* Ti4VAl2C3 (space group R-3m), B substituting for C (next to 3 Ti and 3 V), 1 in 12: v2-sregTM electronic DOS in a window of about ±0.4 eV centered on the Fermi energy 0.382 states/eV per atom
* HfSbS$_4$ (space group C2/m): mTASK electronic DOS in a window of about ±0.2 eV centered on the Fermi energy 0.284 states/eV per atom
* WCo$_2$Ni (space group I4/mmm), (100) surface, thickness t = 9.0 Å: EAM (force field) γ$_{surf}$ 2.15 J m-2
* WGeAs (space group C2/m), (010) surface, 6.5 Å film: r2SCAN+SOC calculated electronic band gap 0.00 eV
* MgNi$_2$Si$_2$ (space group I4/mmm): r2SCAN+rVV10 electronic DOS in a window of about ±0.4 eV centered on the Fermi energy 0.459 states/eV per atom
* Cs$_3$KSc$_2$In$_2$O$_8$ (space group C2/m): HSE06 hybrid DFT calculated electronic band gap 3.91 eV
* Ba$_5$Bi$_2$OTe (space group P4/mmm), P incorporated on the Te sublattice (PTe), site fraction 1/4: DFT (PBEsol) (remark: doubtful) ΔE$_{sub}$ 1.68 eV
* Hf6Ga2N (space group P-3m1): r2SCAN meta-GGA cell volume per atom 18.1 A^3/atom
* BaIrO$_3$ (space group P6$_3$mc), (10$\bar{1}$0) surface, thickness t = 9.9 Å: HSEsol calculated electronic band gap 0.00 eV [experiment: bulk BaIrO3 (9R, C2/m): optical gap = 0.15 eV (single crystal, approximate, gap opening below the 180 K magnetic transition)]
* Ca$_3$CuIn$_3$Si$_2$ (space group P$\bar{6}$2m), (10$\bar{1}$0) surface, thickness t = 12.5 Å: DFT-LDA vacuum work function 3.28 eV
* ZnGaSnSb$_3$ (space group Imm2), (100) surface, thickness t = 8.8 Å: HSE06 hybrid DFT vacuum work function 4.68 eV
* Hf$_3$Rh$_2$PdGaAl$_2$ (space group Amm2): DFT (PBEsol) electronic DOS in a window of about ±0.2 eV centered on the Fermi energy 0.483 states/eV per atom
* NbS (space group P$\bar{3}$m1), C incorporated on the S sublattice (CS), site fraction 1/18: DFT (PBEsol) electronic DOS in a window of about ±0.4 eV centered on the Fermi energy 0.598 states/eV per atom
* TiRu$_2$Ni$_3$Al$_4$ (space group P4mm), (110) surface, thickness t = 4.2 Å: SevenNet-l3i5 (machine-learned potential) γ$_{surf}$ 1.74 J m-2
* MnAlSi (space group I4mm), (110) surface, thickness t = 6.4 Å: vdW-DF-C09 vacuum work function 4.41 eV
* V4AlGa5 (space group P1): PET-MAD-S 1.6 (machine-learned potential) incompressibility 123 GPa
* In$_3$P$_2$Sb (space group Cm), Cd incorporated on the In sublattice (CdIn) (site 6 of 6), site fraction 1/18: DFT (PBEsol) calculated HOMO-LUMO energy gap ΔE$_{HL}$ 0.000 eV
* RuPt$_2$Ni$_2$Al$_5$ (space group P4mm), (110) surface, thickness t = 6.4 Å: r2SCAN meta-GGA average nearest-neighbor distance ⟨d$_{NN}$⟩ 2.506 Å, slab thickness d between the centres of the outermost atoms 4.410 Å, minimum interatomic distance 2.370 Å
* Y8Sb3Te4 (space group C2/m), Bi substituting for Sb (site 1 of 2), 1 in 6: HSE06 hybrid DFT electronic DOS in a window of about ±0.4 eV centered on the Fermi energy 0.403 states/eV per atom
* Au$_2$AgIn (space group I$\bar{4}$m2): DFT (PBEsol) lowest zone-centre optic mode frequency (negative when imaginary) 70.41 cm-1
* Si3C (space group Cmcm), (001) surface, 5.0 Å film: HSE06 hybrid DFT calculated electronic band gap 0.00 eV
* MoP (space group P3m1), K incorporated on the Mo sublattice (KMo), site fraction 1/18: r2SCAN meta-GGA electronic DOS in a window of about ±0.4 eV centered on the Fermi energy 0.384 states/eV per atom
* Ga$_4$NAs$_2$Sb (space group I$\bar{4}$2m), (100) surface, thickness t = 11.0 Å: r2SCAN meta-GGA vacuum work function 4.93 eV
* Zn$_8$S$_4$Se$_3$Te (space group P3m1), Br incorporated on the S sublattice (BrS) (site 3 of 4), site fraction 1/12: r2SCAN meta-GGA ΔE$_{sub}$ 1.95 eV